Calculated properties

BaPd₂BiSb (P2₁/m) by r²SCAN+rVV10 => mean Bader effective charge QB of Ba 1.29 e, mean Bader effective charge QB of Pd -0.61 e, mean Bader effective charge QB of Bi 0.00 e, mean Bader effective charge QB of Sb -0.08 e
MgNi2Cu3 (P6/mmm) by r2SCAN meta-GGA => mean Bader effective charge QB of Mg 1.61 e, mean Bader effective charge QB of Ni -0.50 e, mean Bader effective charge QB of Cu -0.20 e
C₈H₈Br₂CoN₂S₂ (C2/c) by r²SCAN+rVV10 => mean Bader effective charge QB of N -1.29 e, mean Bader effective charge QB of H 0.28 e, mean Bader effective charge QB of Co 0.95 e, mean Bader effective charge QB of C 0.08 e, mean Bader effective charge QB of S -0.03 e, mean Bader effective charge QB of Br -0.61 e
La₂Co₅B₄ (C2/m) by r2SCAN meta-GGA => mean Bader effective charge QB of La 1.43 e, mean Bader effective charge QB of Co -0.12 e, mean Bader effective charge QB of B -0.57 e
BaLa₂Ni (R3m) by r2SCAN meta-GGA => mean Bader effective charge QB of Ba 0.28 e, mean Bader effective charge QB of La 0.71 e, mean Bader effective charge QB of Ni -1.69 e
Y₂RuIr₃P₄ (P4̄m2) by r2SCAN meta-GGA => mean Bader effective charge QB of Y 1.79 e, mean Bader effective charge QB of Ru -0.19 e, mean Bader effective charge QB of Ir -0.78 e, mean Bader effective charge QB of P -0.26 e
InGaCl3 (P21/c) by r²SCAN+rVV10 => mean Bader effective charge QB of In 0.82 e, mean Bader effective charge QB of Ga 1.13 e, mean Bader effective charge QB of Cl -0.65 e
LaY₄Te₆ (Cmcm) by r²SCAN+rVV10 => mean Bader effective charge QB of La 1.70 e, mean Bader effective charge QB of Y 1.69 e, mean Bader effective charge QB of Te -1.41 e
C14H8N2O9Ru3 (P-1) by r²SCAN+rVV10 => mean Bader effective charge QB of N -1.28 e, mean Bader effective charge QB of H 0.03 e, mean Bader effective charge QB of Ru 0.74 e, mean Bader effective charge QB of C 0.78 e, mean Bader effective charge QB of O -1.19 e
Fe2GaO2(BO3) (Pbam) by r²SCAN+U => mean Bader effective charge QB of Fe 1.47 e, mean Bader effective charge QB of Ga 2.00 e, mean Bader effective charge QB of B 2.41 e, mean Bader effective charge QB of O -1.47 e
Ca₂Ir₅InB₂ (P4/mbm) by r2SCAN meta-GGA => mean Bader effective charge QB of Ca 1.34 e, mean Bader effective charge QB of Ir -0.71 e, mean Bader effective charge QB of In 0.63 e, mean Bader effective charge QB of B 0.13 e
AuSb₂Se (C2/m) by r2SCAN meta-GGA => mean Bader effective charge QB of Au -0.72 e, mean Bader effective charge QB of Sb 0.65 e, mean Bader effective charge QB of Se -0.58 e